Computed values

Ni12SiB5 (Immm)
functional: r²SCAN
permittivity at 633 nm (ε1): -6.6
permittivity at 633 nm (ε2): 20